crystal & space group & functional & largest normal-mode wavenumber at the simulation cell's Brillouin-zone center [cm^-1] \\
\hline
beta-SrCN2 & R-3m & DFT (PBEsol) & 2045 \\